* reaction Al(C2H5)3Cl* + Ti(N(CH3)2)2Cl* → Ti(N(CH3)2)2(C2H5)Cl* + Al(C2H5)2Cl* on Al-terminated γ-TiAl(110): rev-vdW-DF2 (remark: this method puts whole depositions too far uphill) reaction energy (each species adsorbed separately) -0.41 eV
* electron-impact ion-pair formation from gas-phase SiOF2 giving SiOF⁺ and F⁻: PBE0-D3(BJ)//ωB97X-D3(BJ) (remark: not checked against measurements) thermochemical threshold energy at 0 K 12.97 eV
* V/N co-substituted rutile TiO2 (1 Ti-site V and 1 O-site N per 8 f.u.), energetically most favorable arrangement found, stress-free monoclinic cell (Cm): r2SCAN+rVV10 (remark: not checked against measurements) computed band gap 1.93 eV
* gas-phase IrO2 fragmenting into IrO and atomic oxygen: CCSD(T)//ωB97X-D3(BJ) (remark: not checked against measurements; some of this molecule's thresholds have a large triples correction; includes a large, rough spin-orbit shift; a ground state's spin is unsure) bond dissociation energy at 0 K 5.73 eV
* intermediate formed during Si–N scission of the SiCN model cluster Si(CH2SiH3)(OH)2-NHSiH3 by aqueous H3PO4, 3 further explicit waters, etchant at 1 mol/L, associative path; at this point: adduct: ωB97M-V/SMD//B3LYP-D4 Si-N Wiberg bond order (bond to the leaving group) 0.35, intrinsic atomic orbital charge on the central Si 1.76 e, intrinsic atomic orbital charge on the leaving N -0.94 e
* Si(NH2)2(OH)-N(SiH3)2 + H3PO4 reaction in water (Si–N bond breaking, silicon nitride cluster model), 3 added explicit waters, c(etchant) = 1 mol/L, along the associative path: LC-ωPBE-D3(BJ)/SMD//B3LYP-D4 (remark: this method missed its lab check; probably overstates the barrier, as another protonated group would leave first; ωB97M-V's Si-N barriers are far below those from measured etch rates) Gibbs energy barrier at 25 °C (largest rise from the reactants or any minimum reached first, even off the path) 49.6 kJ/mol, log10 of the Eyring rate per bond in s⁻¹ (25 °C, 1 mol/L of etchant) 4.1
* pristine Ru(0001), bis(2,4-dimethylpentadienyl)ruthenium adsorbed on a full inhibitor layer of acetic acid (bound by AcOH → C2H3O2* + ½ H2; 7.6 per nm²), cell footprint 1.57 nm²: r2SCAN+rVV10 shortest distance from the molecule's H to an inhibitor's H 2.27 Å, height of the precursor's Ru above the undisturbed layer's top heavy atom 4.6 Å, net Bader charge of the adsorbed molecule 0.01 e
* amorphous InGaZnO4 with an unpassivated surface, etch step (*F)2(*O)2(*OH)GaF → the surface without it + GaF3(g) (GaF3 leaving; once the site has reacted with 3 HF), simulation cell with a 1.16 nm² cross-section parallel to the surface: r2SCAN+rVV10 (remark: not checked against measurements; one patch of a glass that a learned potential made; other bonds change too; the products lie above the transition state; the saddle covers only part of the step; the saddle may be that of another motion) activation barrier 1.54 eV, overall barrier (largest rise from any state to a later one, desorption included) 3.77 eV
* Sc-doped wurtzite AlN with Sc on 41.7% of cation sites, σ = 0, single SQS configuration, Al28Sc20N48: r2SCAN+rVV10 effective coordination number of Al 4.0, mean bond length of Al 1.912 Å, effective coordination number of Sc 4.0, mean bond length of Sc 2.076 Å, effective coordination number of N 3.8, mean bond length of N 1.963 Å
* 3C-SiC (F-43m), Au migration by the interstitial mechanism, path: the lowest for long-range travel, charge +1: r2SCAN (remark: not checked against measurements) lowest principal value of the saddle's elastic dipole less the ground state's orientation average (positive if it expands the crystal) -9.7 eV, middle principal value of the saddle's elastic dipole less the ground state's orientation average (positive if it expands the crystal) -4.2 eV, highest principal value of the saddle's elastic dipole less the ground state's orientation average (positive if it expands the crystal) 22.7 eV
* α-Al2O3, Mg_Al center, -1 charge state, 1 × 10²⁰ defects per cm³, excluding phonon scattering by free carriers: r2SCAN + T-matrix and Boltzmann transport (remark: this method missed its lab check on dopants that give free carriers; the defect's scattering is probably a little low) mean phonon-defect scattering rate from the force-constant change alone (2 THz) 0.039 ns⁻¹, mean phonon-defect scattering rate from the force-constant change alone (3 THz) 0.21 ns⁻¹, mean phonon-defect scattering rate from the force-constant change alone (4 THz) 0.74 ns⁻¹, mean phonon-defect scattering rate from the force-constant change alone (6 THz) 6.0 ns⁻¹, mean phonon-defect scattering rate from the force-constant change alone (8 THz) 26 ns⁻¹, mean phonon-defect scattering rate from the force-constant change alone (12 THz) 64 ns⁻¹
* HfO2:Mg (3.12 cat%) in the monoclinic P21/c phase with compensating V_O on 1.56% of sites, on a (001) polar-phase template at -3% epitaxial strain, in its own energetically favored orientation, one Hf31MgO63 quasirandom configuration: LDA (remark: not checked against measurements) mean static permittivity (at fixed strain) 16.2, static permittivity normal to the film (at fixed strain, with its long axis along the film's normal and its twofold axis in the film's plane) 14.1, mean optical permittivity 4.97, lowest principal static permittivity (at fixed strain) 13.8, middle principal static permittivity (at fixed strain) 16.9, highest principal static permittivity (at fixed strain) 18.0
* initially bare Mo(100), after adsorbing 5.1 F per nm², removal of one surface atom as MoF4(g), 0.79 nm² cell: r2SCAN+rVV10 (remark: not checked against measurements; an upper bound; r2SCAN+rVV10's magnetism here may be an artefact) removal energy (at the easiest site found, with any ligands taken from the surface) 7.56 eV
* amorphous oxide with a metal composition of In:Ga:Zn = 3:1:2, O atom (bonded to 3 In at 2.08 to 2.16 Å), pristine structure from quench run 1: LAK on r2SCAN geometries (remark: such values missed their lab check; a learned potential made the glass) quadrupole coupling C_Q of ¹⁷O 3.93 MHz
* amorphous oxide with a metal composition of In:Ga:Zn = 3:1:1, Zn atom (bonded to 5 O; 3.75 Å from the defect) at an O vacancy holding one H (charge +1; as H on metal; the missing O was bonded to 2 In and 1 Zn; nearest metals In at 1.9 Å, In at 2.2 Å, Zn at 3.0 Å, Ga at 3.2 Å and In at 3.7 Å): r2SCAN (remark: not checked against measurements; a learned potential made the glass; includes a lasting rearrangement of the glass; without the cell's charged background, about 0.2 eV higher per unit of positive charge; with the core hole its sign may differ) initial-state Zn 1s binding-energy shift (relative to its element's mean in the defect-free film) 0.02 eV, initial-state Zn 1s binding-energy shift (relative to the same atom without the defect) -0.11 eV
* Si (Fd-3m, no. 227), As_Si at the (111) extrinsic stacking fault, q = +1: r2SCAN (VASP) Bader charge of As (on the site nearest the fault plane) -1.1 e, shortest As-Si distance (on the site nearest the fault plane) 2.415 Å, displacement of As off its site (on the site nearest the fault plane) 0.01 Å, Bader charge of As (far from the fault) -1.1 e, shortest As-Si distance (far from the fault) 2.423 Å, displacement of As off its site (far from the fault) 0.00 Å